Computed values

compound, space group, case, functional, remark, phonon frequency at 50% cumulative lattice thermal conductivity [THz], cutoff phonon mean free path for 50% accumulation of κ_lat [nm]
4H-carborundum, "P63mc, hexagonal", "Sb(C) defect, 4H polytype, hexagonal (h) C site, neutral, 1 unpaired electron, 1e20 defects/cm³, 300 K, relaxation-time approximation", HSE06 (partly with r2SCAN force constants) + T-matrix and Boltzmann transport, "the same calculation in r2SCAN missed its lab check; leaves out scattering by the defect's spin or reorientation; from a small supercell, whose images affect the defect strongly", 2.6, 720